First-principles data

Calculations on RbBrF6 in R-3m with hybrid DFT (HSE06) yield a volume of 17 Å³/atom.